Simulation summary

[r2SCAN+rVV10] clean Ru(0001) surface, reaction [C2H3O2]* + HfCpCl3 → Cl* + [C2H3O2]Hf(C5H5)Cl2* (HfCpCl3 = trichloro(cyclopentadienyl)hafnium) at a full inhibitor layer of acetic acid (bound by AcOH → C2H3O2* + ½ H2; 7.6 per nm²), less one molecule per cell,, 1.57 nm² surface unit cell (remark: not checked against measurements): transition-state level, with the zero of energy at the separated reactants = 0.32 eV, reaction barrier from the adsorbed state = 0.76 eV, final-state energy with products adsorbed, relative to reactants at infinite separation = -1.26 eV
[HSE06-D3(BJ)//r2SCAN+rVV10] NH2/NH-terminated amorphous Si3N4 (4.3 NH2/nm², 4.3 NH/nm²), bis(diethylamino)silane adsorbed, 2.33 nm² surface unit cell (remark: not checked against measurements; one patch of a glass that a learned potential made; the slab has a lower form): molecular adsorption energy, E(surface + molecule) − E(surface) − E(molecule) = -1.01 eV
[LAK on r2SCAN geometries] low-density non-crystalline InGaZnO4 (mass density 5.24 g/cm³), O atom (bonded to 1 Ga and 2 Zn; 2.80 Å from the defect) at an O vacancy holding one H (charge +1; as H on metal; the missing O was bonded to 2 Ga and 1 Zn; nearest metals Ga at 1.9 Å, Zn at 2.7 Å, Ga at 3.1 Å, Zn at 3.2 Å and Ga at 3.3 Å) (remark: such values missed their lab check; a learned potential made the glass): ¹⁷O NMR quadrupolar coupling parameter C_Q = 5.42 MHz
[ωB97M-V//r2SCAN+rVV10] (2×1) Si(100) with H on every dimer atom, one each, etch step (*Ge)(*Si)(*SiH)SiF + HF(g) + H2O(g) → (*Ge)(*SiH)SiF2 + *SiH + H2O(g) (HF breaking the Si-Si back bond, with H2O as the proton's relay; Ge in place of one of the site's Si neighbours), surface unit cell of 1.18 nm² (remark: r2SCAN+rVV10 missed its lab check on barriers; a higher saddle may lie on the way; the saddle covers only a later part of the step): energy barrier from the adsorbed state = 1.40 eV, relative energy of the transition state, with the separated reactants as zero = 0.56 eV
[HSE06 ΔSCF on HSE06+D3(BJ) geometries] monolayer MoS2 capped with amorphous Al2O3, O atom (bonded to 2 Al at 1.68 to 1.72 Å with an angle of 119°; 3.1 Å from the defect's centre; 2.1 Å into the amorphous Al2O3 from the interface) at an O dangling bond (backed by two Al) with added H (charge 0; 1.7 Å into the amorphous Al2O3 from the interface) in a stack (remark: atoms' shifts narrowly missed their lab check; one small model of the interface; includes a wider rearrangement of the stack): XPS binding-energy shift of O 1s from the same atom's defect-free value = -2.09 eV
[optB88-vdW//r2SCAN+rVV10] clean TiN (100) facet, reaction Ru(dmbd)(CO)3 → Ru(dmbd)(CO)2* + CO* (Ru(dmbd)(CO)3 = tricarbonyl(2,3-dimethylbutadiene)ruthenium) at a full inhibitor layer of 3-hexyne (bound by hexyne → C6H9* + ½ H2; 2.8 per nm²), 1.78 nm² surface unit cell (remark: not checked against measurements; its electronic state is in doubt): final-state energy with products adsorbed, relative to reactants at infinite separation = 0.51 eV
[r2SCAN+rVV10] a free-standing (010) film of 6 cation layers cut from antipolar orthorhombic (Pbca) ZrO2, indexed on a 10.1 × 5.3 × 5.1 Å cell, in-plane lattice relaxed, with areas as cut, bare (remark: not checked against measurements): avg. bond length (cation layer no. 1 from the surface, top/bottom avg.) = 2.066 Å, avg. bond length (cation layer no. 2 from the surface, top/bottom avg.) = 2.149 Å, avg. bond length (cation layer no. 3 from the surface, top/bottom avg.) = 2.157 Å
[optB86b-vdW on r2SCAN geometries] TiAl3 (space group I4/mmm), Hf migration by the vacancy mechanism, on Al's site, paired with a vacancy of Al (remark: the same calculation in r2SCAN missed its lab check; an upper bound): extrinsic diffusion activation energy (fixed vacancy concentration) = 0.93 eV